DFT results

DFT (LDA) run on TaNbN2 in Imm2, 1 + 1 superlattice (remark: doubtful: it includes the strain energy of another functional's geometry) finished: heat of formation = -1.76 eV/atom
AM05 run on Ca3La3Pb2 in R-3m, superlattice with a 1 + 1 repeat (remark: doubtful: it includes the strain energy of another functional's geometry) finished: heat of formation = -0.34 eV/atom
DFT-PBEsol run on AgTaO3 in R-3c finished: heat of formation = -2.05 eV/atom
DFT (r2SCAN) run on RuCoNi in P3m1 (remark: doubtful: it includes the strain energy of another functional's geometry) finished: heat of formation = 0.18 eV/atom
PET-OMAD-S (machine-learned potential) run on PdIr in P-3m1, superlattice with a 2 + 2 repeat finished: heat of formation = 0.08 eV/atom
LAK run on ordered Ba0.5Sr0.5Zr0.5Ti0.5O3 in Pm, superlattice with a 1 + 1 repeat (remark: doubtful: it includes the strain energy of another functional's geometry) finished: heat of formation = -3.54 eV/atom
DFT (LDA) run on HfZrCl8 in P2, 1 + 1 superlattice (remark: doubtful: it includes the strain energy of another functional's geometry) finished: heat of formation = -2.03 eV/atom
DFT (LDA) run on Ag2AlInTe4 in I-4, 1 + 1 superlattice finished: heat of formation = -0.25 eV/atom
MACE-MPA-0 (machine-learned potential) run on Nb2CN in P4/nmm finished: heat of formation = -0.74 eV/atom
DFT-PBE run on Li3PS4 (lithium orthothiophosphate) in I-42m finished: heat of formation = -0.94 eV/atom
DFT-PBE run on ordered In0.5Ga0.5Se0.5S0.5 in P2_1, superlattice with a 2 + 2 repeat (remark: doubtful: it includes the strain energy of another functional's geometry) finished: heat of formation = -0.47 eV/atom
DFT-PBE run on ordered Hf0.5Zr0.5Ge0.5Si0.5S in Pmm2, superlattice with a 1 + 1 repeat (remark: doubtful: it includes the strain energy of another functional's geometry) finished: heat of formation = -1.16 eV/atom
PET-MAD-S 1.6 (machine-learned potential) run on NbWGeSi3 in Cm finished: heat of formation = -0.30 eV/atom
DFT-PBEsol run on LaLu2AlO6 in R3 finished: heat of formation = -3.33 eV/atom
DFT-PBEsol run on KLaHf2O6 in Pmm2 finished: heat of formation = -3.40 eV/atom
DFT (LDA) run on VSe2 in P-3m1 (remark: not the ground state; doubtful: it includes the strain energy of another functional's geometry) finished: heat of formation = -0.73 eV/atom
DFT-PBEsol run on LiAgGa2O4 in P3m1, superlattice with a 1 + 1 repeat finished: heat of formation = -1.45 eV/atom
MACE-MPA-0 (machine-learned potential) run on LiBiSn2O6 in R3 finished: heat of formation = -1.70 eV/atom
revPBE run on NbWRe2P4 in Pmm2, superlattice with a 2 + 2 repeat (remark: doubtful: it includes the strain energy of another functional's geometry) finished: heat of formation = -0.39 eV/atom
DFT-PBE run on calcite-type zinc carbonate (remark: doubtful: it includes the strain energy of another functional's geometry) finished: heat of formation = -1.43 eV/atom [measured: formation enthalpy -1.6848 eV/atom (smithsonite, 298 K)]
DFT-PBE run on IrNi3 in R-3m finished: heat of formation = 0.06 eV/atom
DFT-PBE run on ordered Hf0.5Ti0.5TaN2 in Pmm2, superlattice with a 2 + 2 repeat finished: heat of formation = -1.38 eV/atom
DFT (r2SCAN) run on MnP-type palladium monosilicide in Pnma finished: heat of formation = -0.51 eV/atom [measured: formation enthalpy -57.8 kJ/mol]
DFT-PBEsol run on CoPt2Cu3 in P3m1 finished: heat of formation = -0.02 eV/atom